DFT results

CdZn2S3 [Cmc21] by PET-MAD-S 1.6 (machine-learned potential) → volume 21.4 Å³/atom
Zr4Pt4PbGeSn2 [Cm, No. 8] by r2SCAN meta-GGA → static dielectric constant 20.4
LiCuGa2Se4 [I-4, No. 82], +1.5% uniaxial strain along [110] by r2SCAN meta-GGA → lowest optical phonon at the zone centre (negative if imaginary) 67.80 cm⁻¹, mean electronic relative permittivity 7.104, long-wavelength refractive index (mean over directions) 2.665
zircon-type hafnium orthosilicate, +1.5% biaxial strain in the (001) plane by r2SCAN meta-GGA → energy relative to the unstrained cell 6.042 meV/atom, mean in-plane stress, positive in tension 5.792 GPa
GaB2NP2 [P3m1] by r2SCAN0 → calculated band gap 2.85 eV
Ag2Cu3In [P-62m, No. 189] by r2SCAN meta-GGA → resistivity times mean free path, ρλ (along c) 7.515 10⁻¹⁶ Ω m²
Mg3CdZn4Te8 [P3m1] by HSE06 hybrid DFT → calculated smallest direct gap 1.923 eV
ordered In0.6Al0.4P0.4Sb0.6 [R3m, No. 160], +3% uniaxial strain along [1-100], other dimensions held by GGA-PBEsol (remark: without LO-TO splitting) → highest zone-center phonon 397 cm-1
BaSrSe2O6 [R-3], +1% uniaxial strain along [1-100] by r2SCAN meta-GGA → mean transverse strain -0.453 %
Nb5Mo [P4/mmm, No. 123] by PET-MAD-S 1.6 (machine-learned potential) → bulk modulus 120 GPa
GaAl2As2Sb [I-4m2, No. 119], at 1.5 GPa by r2SCAN meta-GGA → lattice constant a 4.104 Å, lattice constant c 17.41 Å, density 4.477 g/cm³, mean distance to the nearest neighbour 2.490 Å, shortest distance from As to its first shell of neighbours 2.465 Å, longest distance from As to its first shell of neighbours 2.472 Å
Ga2SiTe [I-42d, No. 122] by HSE06 hybrid DFT → calculated smallest direct gap 1.600 eV
Ir2RhAg [Pmm2, No. 25] by WC → density of states within about 0.2 eV of the Fermi level 1.058 states/eV per atom, mean Fermi velocity 3.424 10⁵ m/s
Pt5Mg [P4/mmm], on the lattice of Pt5Ag by HSE12 → calculated band gap 0.00 eV
WTiMo2Te8 [Pmm2, No. 25], at 2 GPa by r2SCAN+rVV10 (remark: without LO-TO splitting) → highest zone-center phonon 295 cm-1
Ca2Ni3P4 [P-4m2] by r2SCAN meta-GGA → formation energy -0.91 eV/atom
Ba2H3Br [P-3m1, No. 164] by r2SCAN+D4 → static dielectric constant 10.2
ordered Cd0.75Hg0.25S [P-43m, No. 215] by r2SCAN meta-GGA → volume 25.5 Å³/atom
ScSb3Se4TeS [Pm, No. 6] by rVV10 → formation energy -0.57 eV/atom
VFeCoIn [F-43m, No. 216] by GGA-PBEsol (remark: not the ground state) → volume 12.9 Å³/atom
Ti4O [Pm-3m, No. 221] by TM → volume 14.3 Å³/atom
Mg3Rh2Ir [Cmmm, No. 65] by AM05 → density of states within about 0.2 eV of the Fermi level 0.782 states/eV per atom
KLiPtF6 [P312] by r2SCAN meta-GGA → formation energy -2.35 eV/atom
MgAl2SnO6 [R3, No. 146] by r2SCAN meta-GGA → lattice constant a 5.011 Å, lattice constant c 13.39 Å, density 5.010 g/cm³, mean distance to the nearest neighbour 1.902 Å, shortest distance from Mg to its first shell of neighbours 2.033 Å, longest distance from Mg to its first shell of neighbours 2.141 Å
ZnIr2Sn2 [P-3m1, No. 164], on the lattice of MgIr2Sn2 by r2SCAN meta-GGA → lowest optical phonon at the zone centre (negative if imaginary) 58.84 cm⁻¹
InGa4Al2As7 [R3m] by PBE0+SOC → calculated smallest direct gap 1.648 eV
rubidium tetrafluoroaurate [Immm, No. 71] by r2SCAN+D3(BJ)-ATM → mean electronic relative permittivity 2.488, long-wavelength refractive index (mean over directions) 1.577
Ga4Al2P3As3 [P-4m2, No. 115] by PET-OMat-S (machine-learned potential) → formation energy -0.43 eV/atom
Sc3Si5 [P-62m, No. 189] by GGA-PBEsol → lowest optical phonon at the zone centre (negative if imaginary) 134.2 cm⁻¹, resistivity from phonons at 300 K (in the basal plane) 33.03 μΩ cm, resistivity from phonons at 300 K (along c) 38.88 μΩ cm, electron-phonon coupling constant λ 0.386, electrons' mean free path at 300 K 6.190 nm
dihafnium sulfide [P63/mmc, No. 194], +1.5% biaxial strain in the (0001) plane, other dimensions held by HSE06 hybrid DFT → calculated band gap 0.00 eV
TiVRhGa [F-43m, No. 216] by r2SCAN meta-GGA → volume 14.4 Å³/atom
YSF [Pnma], -3% biaxial strain in the (001) plane, other dimensions held by HSE06 hybrid DFT → calculated band gap 4.01 eV